an As dangling bond (backed by two Ga) with added SH near the interface of Al2O3 on As-terminated GaAs(001), 0.7 Å into the GaAs from interface 1, the upper As-terminated (001) face of GaAs against Al2O3 / DFT-r2SCAN (remark: one site in one model; one charge is only metastable; a lower structure may be missing; the passivant also bonds to other atoms; the passivant doesn't stay bonded at the defect; the defect moves or rebonds away from this site; the same calculation in HSE06 missed its lab check) / transition level above valence band of GaAs (+2/0) -0.56 eV